Calculated properties

CSi in F$\bar{4}$3m, cubic, N_i at the C core of the Lomer edge dislocation, Burgers vector 1/2⟨110⟩, line along ⟨110⟩, glide plane (001), core structure: 5/7 ring, one defect per 12.3 Å of line by r2SCAN meta-GGA (remark: the crystal between the cell's cores is strongly sheared) → nearest-neighbor distance of N at the dislocation core, charge state +1 1.73 Å, Löwdin Q(N), core site, charge state +1 -0.97 e, core-centre distance of the minimum-energy site, charge +1 4.2 Å, excess Voronoi volume, in the undecorated dislocation core, of the lowest-energy site for defect charge +1 3.3 %